| compound | space group | theory | remark | result | observed |
|---|---|---|---|---|---|
| YAg$_3$PdO$_4$ | Pnma | HSE06 | - | E$_{form}$ -1.1 eV atom⁻¹ | - |
| K$_3$RuO$_3$ | P4$_2$/mnm | r²SCAN | - | calculated band gap E$_g$ 1.7 eV | - |
| Cu3In | Pm-3m | r²SCAN | - | E$_{form}$ 0.0 eV atom⁻¹ | - |
| Zr$_3$WOs$_3$Si$_2$ | P-62m | r²SCAN | - | density 11.96 g cm⁻³; E$_{coh}$ 7.17 eV atom⁻¹; density of states at the Fermi level 0.448 per eV per atom | - |
| hetaerolite (zinc manganese oxide) | - | r2SCAN+U | - | bulk elastic modulus 157 GPa | bulk modulus = 197 GPa |
| Li$_{22}$Cu$_4$O$_{13}$ | C2/m | the RPA on the volume (on r2SCAN's orbitals) | - | equilibrium volume V$_0$ within the random phase approximation (RPA) 8.77 Å^3/atom | - |
| K2TiTaS4 | P63/mmc | r²SCAN | the magnetic order is undecided | largest atom-resolved magnetic moment 0.75 μB; J$_s$ 0.00 T; spin polarization ratio at the Fermi energy (absolute value) 0.00 %; energy by which FM order is favored over the best competing order 0.0 meV per magnetic atom | - |
| V$_2$O$_5$ (divanadium pentoxide) | Pnma | r²SCAN | - | E$_{form}$ -2.5 eV atom⁻¹ | V2O5 (Pmmn): formation enthalpy = -373 kcal/mol (298 K) |